Computed values

* diamond-cubic Ge (Fd-3m), C on Ge's site next to a vacancy of Ge, at the measured lattice, charge -3, C3v symmetry: RPBE average C–Ge bond length (3 bonds of the defect C, 64-site supercell, single k-point) 1.984 Å